DFT (PBEsol) run on AuIn3, (100)-oriented slab, ~10 Å thick, outermost In replaced by Cu finished: mean nearest-neighbour (NN) spacing = 2.620 Å, height difference Δz between the highest and lowest atoms = 7.700 Å
DFT (r2SCAN) run on monoclinic C2NTe3Y6(010) surface in #12, film thickness 5.6 Å finished: mean nearest-neighbour (NN) spacing = 2.563 Å, film thickness (nucleus to nucleus) = 4.789 Å, shortest interatomic distance = 2.286 Å
DFT (r2SCAN) run on Nb4RhPt3 in P4/mmm, (110) surface, 5.9 Å film finished: mean nearest-neighbour (NN) spacing = 2.747 Å, film thickness (nucleus to nucleus) = 3.860 Å, shortest interatomic distance = 2.705 Å
DFT (r2SCAN) run on KLaNb2O6 in I-42m, (100) surface, 5.6 Å film finished: mean nearest-neighbour (NN) spacing = 2.040 Å, film thickness (nucleus to nucleus) = 4.893 Å, shortest interatomic distance = 1.886 Å
DFT (PBEsol) run on orthorhombic AlFe6Si5(001) surface in #71, film thickness 5.8 Å finished: mean nearest-neighbour (NN) spacing = 2.375 Å, film thickness (nucleus to nucleus) = 4.107 Å, shortest interatomic distance = 2.353 Å
DFT (r2SCAN) run on orthorhombic CrMo4W4(010) surface in #69, film thickness 18.7 Å finished: mean nearest-neighbour (NN) spacing = 2.613 Å, film thickness (nucleus to nucleus) = 17.02 Å, shortest interatomic distance = 2.329 Å
hybrid DFT (HSE06) run on orthorhombic AlIn4P2Sb3(010) surface in #44, film thickness 8.8 Å finished: mean nearest-neighbour (NN) spacing = 2.638 Å, film thickness (nucleus to nucleus) = 7.714 Å, shortest interatomic distance = 2.457 Å
DFT (r2SCAN) run on trigonal Cu2Ga2MgSr(11-20) surface in #164, film thickness 8.5 Å finished: mean nearest-neighbour (NN) spacing = 2.631 Å, film thickness (nucleus to nucleus) = 6.581 Å, shortest interatomic distance = 2.419 Å
DFT (r2SCAN) run on monoclinic Cd4SSe3(010) surface in #12, film thickness 9.8 Å finished: mean nearest-neighbour (NN) spacing = 2.694 Å, film thickness (nucleus to nucleus) = 8.072 Å, shortest interatomic distance = 2.619 Å
DFT (r2SCAN) run on orthorhombic AlCu2Se2Te(100) surface in #36, film thickness 11.8 Å finished: mean nearest-neighbour (NN) spacing = 2.384 Å, film thickness (nucleus to nucleus) = 10.24 Å, shortest interatomic distance = 2.304 Å
hybrid DFT (HSE06) run on triclinic MgO3Ti(100) surface in #2, film thickness 10.0 Å finished: mean nearest-neighbour (NN) spacing = 1.827 Å, film thickness (nucleus to nucleus) = 8.636 Å, shortest interatomic distance = 1.738 Å
DFT (r2SCAN) run on rhombohedral TiW3(0001) surface in #166, film thickness 3.7 Å finished: mean nearest-neighbour (NN) spacing = 2.534 Å, film thickness (nucleus to nucleus) = 2.729 Å, shortest interatomic distance = 2.398 Å
DFT (r2SCAN) run on La2Au4Ag3 in Fmmm, (001) surface, 21.7 Å film finished: mean nearest-neighbour (NN) spacing = 2.896 Å, film thickness (nucleus to nucleus) = 19.58 Å, shortest interatomic distance = 2.750 Å
DFT (r2SCAN) run on hexagonal B2Ti(10-11) surface, film thickness 10.1 Å finished: mean nearest-neighbour (NN) spacing = 1.924 Å, film thickness (nucleus to nucleus) = 8.630 Å, shortest interatomic distance = 1.706 Å
DFT (PBEsol) run on Ir3Rh, (0001) film, about 11 Å thick, with Co for the outermost Ir finished: mean nearest-neighbour (NN) spacing = 2.569 Å, height difference Δz between the highest and lowest atoms = 8.601 Å, separation between a replacement atom and the closest atom in the rest of the thin film = 2.515 Å
DFT (r2SCAN) run on tetragonal Hf3Zn2(110) surface in #123, film thickness 6.8 Å finished: mean nearest-neighbour (NN) spacing = 2.820 Å, film thickness (nucleus to nucleus) = 4.859 Å, shortest interatomic distance = 2.710 Å
DFT (r2SCAN) run on trigonal Bi2La3Te(11-20) surface in #164, film thickness 4.6 Å finished: mean nearest-neighbour (NN) spacing = 3.138 Å, film thickness (nucleus to nucleus) = 2.642 Å, shortest interatomic distance = 3.124 Å
DFT (PBEsol) run on B1 AmP(001) surface, film thickness 14.0 Å finished: mean nearest-neighbour (NN) spacing = 2.793 Å, film thickness (nucleus to nucleus) = 11.21 Å, shortest interatomic distance = 2.785 Å
DFT (r2SCAN) run on orthorhombic MoSi2(001) surface in #62, film thickness 16.7 Å finished: mean nearest-neighbour (NN) spacing = 2.489 Å, film thickness (nucleus to nucleus) = 15.25 Å, shortest interatomic distance = 2.420 Å
DFT (r2SCAN) run on Li2Nb2Se3S in P3m1, (11-20) surface, 3.4 Å film finished: mean nearest-neighbour (NN) spacing = 2.494 Å, film thickness (nucleus to nucleus) = 2.372 Å, shortest interatomic distance = 2.408 Å
DFT (r2SCAN) run on tetragonal BCr2(101) surface in #140, film thickness 11.4 Å finished: mean nearest-neighbour (NN) spacing = 2.114 Å, film thickness (nucleus to nucleus) = 9.978 Å, shortest interatomic distance = 1.974 Å
DFT (PBEsol) run on cubic EuHg(110) surface in #221, film thickness 5.4 Å finished: mean nearest-neighbour (NN) spacing = 3.160 Å, film thickness (nucleus to nucleus) = 2.765 Å, shortest interatomic distance = 3.160 Å
DFT (r2SCAN) run on monoclinic AgAu3Sr2(010) surface in #8, film thickness 9.4 Å finished: mean nearest-neighbour (NN) spacing = 2.918 Å, film thickness (nucleus to nucleus) = 7.392 Å, shortest interatomic distance = 2.735 Å
DFT (r2SCAN) run on rhombohedral C3NTi2V2(11-20) surface in #166, film thickness 7.4 Å finished: mean nearest-neighbour (NN) spacing = 2.009 Å, film thickness (nucleus to nucleus) = 5.980 Å, shortest interatomic distance = 1.913 Å
r2SCAN+rVV10 run on monoclinic F2ORe in #12, freestanding sheet, layer number N = 1 finished: mean nearest-neighbour (NN) spacing = 1.878 Å, height difference Δz between the highest and lowest atoms = 4.556 Å, length of lattice vector a = 3.709 Å, b = 5.442 Å
DFT (r2SCAN) run on tetragonal Cr4V5Zn(110) surface in #123, film thickness 6.2 Å finished: mean nearest-neighbour (NN) spacing = 2.434 Å, film thickness (nucleus to nucleus) = 4.143 Å, shortest interatomic distance = 2.367 Å
DFT (r2SCAN) run on cubic ScZn2Zr(110) surface in #225, film thickness 4.7 Å finished: mean nearest-neighbour (NN) spacing = 2.729 Å, film thickness (nucleus to nucleus) = 3.110 Å, shortest interatomic distance = 2.577 Å
DFT (r2SCAN) run on hexagonal Ca3In3PdSn2(10-10) surface in #189, film thickness 19.6 Å finished: mean nearest-neighbour (NN) spacing = 2.968 Å, film thickness (nucleus to nucleus) = 18.29 Å, shortest interatomic distance = 2.844 Å
DFT (r2SCAN) run on orthorhombic Co2Ga5La(100) surface in #71, film thickness 9.9 Å finished: mean nearest-neighbour (NN) spacing = 2.436 Å, film thickness (nucleus to nucleus) = 8.333 Å, shortest interatomic distance = 2.262 Å
DFT (r2SCAN) run on tetragonal ScSnSr(100) surface in #129, film thickness 4.8 Å finished: mean nearest-neighbour (NN) spacing = 3.037 Å, film thickness (nucleus to nucleus) = 2.833 Å, shortest interatomic distance = 2.885 Å
DFT (r2SCAN) run on full-Heusler HfPd2Sn(110) surface, film thickness 6.9 Å finished: mean nearest-neighbour (NN) spacing = 2.773 Å, film thickness (nucleus to nucleus) = 4.873 Å, shortest interatomic distance = 2.713 Å
DFT (PBEsol) run on orthorhombic CoNi3(100) surface in #44, film thickness 7.3 Å finished: mean nearest-neighbour (NN) spacing = 2.358 Å, film thickness (nucleus to nucleus) = 5.937 Å, shortest interatomic distance = 2.314 Å